Task: estimate the r²SCAN+rVV10 result for monolayer SnSiS2 in the SnS structure, Si and S on top, Sn and S at the bottom (uniform polarization reversal at fixed lattice, s is the path length over all atoms) (remark: not checked against measurements).
Answer: polar cation displacement in the armchair direction at s = 0.33 Å 0.51 Å, polar cation displacement in the armchair direction at s = 0.74 Å 0.23 Å, polar cation displacement in the armchair direction at s = 1.14 Å 0.14 Å, polar cation displacement in the armchair direction at s = 1.47 Å 0.12 Å, polar cation displacement in the armchair direction at s = 1.91 Å 0.15 Å and polar cation displacement in the armchair direction at s = 2.25 Å 0.09 Å